Simulation summary

At the DFT-PBEsol level, an NbOI2-type monolayer of NbOCl2 (at -4% biaxial strain, relaxed from a polar start) (remark: the same calculation in r2SCAN+rVV10 missed its lab check; it has no polar well) shows a polar displacement of the metals along the metal-oxygen chain axis of 0.000 Å.

At the DFT-r2SCAN level, monolayer NbOBr₂ (NbOI₂ type) (biaxially strained by -4%, initialized in a polar state and then relaxed) (remark: the same calculation in r2SCAN+rVV10 missed its lab check; it has no polar well) shows a polar displacement of the metals along the metal-oxygen chain axis of 0.000 Å.

According to DFT (LDA), an NbOI2-type monolayer of NbOI2 (at +2% strain along the metal-oxygen chain axis with the other axis held, relaxed from a polar start) (remark: the same calculation in r2SCAN+rVV10 missed its lab check) has a polar displacement of the metals along the metal-oxygen chain axis of 0.116 Å.